Calculated properties

transition-state theory on r2SCAN+rVV10 predicts that the reaction O-H* + SiH4 → O-SiH3* + H2 on amorphous SiO2 with 4.1 OH per nm² (1.45 nm² cell, gas at 10 Pa) (remark: this method missed its lab check on sticking probabilities; one patch of a glass that a learned potential made; the slab has a lower form) has an Arrhenius Ea of the reaction from the adsorbed state at 250 °C of 1.32 eV, a lg(A/s⁻¹) for the forward reaction of the adsorbed reactant, T = 250 °C of 10.7, a log10(k/s⁻¹) from the adsorbed state at 250 °C of -2.1, a log10(k_rev/s⁻¹) at 250 °C of -10.8 and a lg of the reactive collision probability at the surface at 250 °C of -14.1.

RPBE-D3//r2SCAN+rVV10 gives H2 on hydroxylated β-phase Ga2O3(010), 5.8 terminal and 5.8 bridging OH per nm² (molecularly adsorbed at 0.73 per nm²) (remark: not checked against measurements) a ΔE_ads (negative means binding) of -0.10 eV.

r2SCAN-D4//ωB97X-D3(BJ) predicts that the gas-phase formation of Co(SiH3)(CO)3 and SiH3CH2CHCH2 from Co(CH2CHCH2)(CO)3 and Si2H6 by silylation (remark: not checked against measurements; part of the path wasn't followed, so the barrier may be higher) has an activation enthalpy at 298 K relative to the separated reactants on the singlet surface of 87.0 kJ/mol.

r2SCAN-D4//PBE0-D3(BJ) predicts that the gas-phase reaction Al(EtCp)I2 → AlI2 + EtCp (remark: not checked against measurements) has a ΔrH(298 K) of 295.5 kJ/mol.

PBE0-D3(BJ)//ωB97X-D3(BJ) predicts that the gas-phase electron-impact dissociative ionization e + GeHBr3 → GeHBr2⁺ + Br + 2e (remark: not checked against measurements) has a reaction threshold energy from thermochemistry at 0 K of 11.22 eV.

DFT-r2SCAN predicts that C_O in baddeleyite-type HfO2 (O site type: 3 × Hf at mean 2.08 Å, spin polarization 0 μB at q = +4 and 1 μB at q = +3, metastable minimum used for q = +4) (remark: it has rearranged away from the named sites; this method missed its lab check) has a (3+/4+) thermodynamic transition level above the valence band edge of 1.58 eV and a (3+/4+) thermodynamic transition level below the conduction band edge of 3.00 eV.

r2SCAN with HSE06 band edges predicts that F_i in sinoite (Si2ON2) (chemical potentials referenced to the elemental phases) (remark: a lower state may be missing; not checked against measurements) has a midgap formation energy of -2.00 eV and a favored charge state for the Fermi level at the gap center of -1 e.

r2SCAN+rVV10 on rescaled r2SCAN geometries predicts that chlorine hopping between interstitial positions in Al1 Ni1 (space group Pm-3m, no. 221) (remark: not checked against measurements; the small cell strains the interstitial, raising its energy; the small cell strains the saddle, raising its energy) has a migration barrier for 3D diffusion without ZPE correction of 0.28 eV and a ZPE-corrected 3D migration barrier (ZPE from r2SCAN) of 0.26 eV.

PBE0-D3(BJ) on r2SCAN+rVV10 geometries gives the reaction Si-O + HBr → Si-Br + H-O of one molecule with one Si-O bond in OSG network (SiCOH) of composition Si27C18O45H54 with 1.5 silicon atoms per CH3 group (one site picked for a low-lying TS, d(Si–O) = 1.65 Å, ∠Si–O–Si = 127°, attacked Si bound to 3 O + 1 C, leaving O to 2 Si) (remark: the same calculation in r2SCAN+rVV10 missed its lab check on reaction energies; the glass is a bond-switching model) an energy of the product minus that of the free molecule plus the empty glass of 0.05 eV.

DFT (LDA) gives the AbbA BccB stacking configuration of a parallel InSe bilayer (under 8 GPa of vertical compressive stress, atomic planes lettered upward, capitals mark anions) (remark: not checked against measurements) a calculated band gap of 0.82 eV.

PBEsol ΔSCF on r2SCAN+rVV10 geometries gives a C atom (bonded to 2 C and N) of intact adsorbed aniline on bare Si(100), with buckled dimers (p(2×2)) (coverage 0.85 per nm²) (remark: less sure, as electrons probably drifted into a level that the hole pulls down) a C 1s core ionization energy (relative to the vacuum level of the surface with no adsorbate, calibrated using one experimental peak) of 290.87 eV.

HSE06-D3//r2SCAN+rVV10 gives iPrOH adsorbed on Si0.5Ge0.5(100)-(2×1), with one Cl on each dimer atom (molecularly adsorbed at 0.82 per nm²) (remark: not checked against measurements; one random arrangement of the alloy) a ΔE_ads (negative means binding) of -0.27 eV.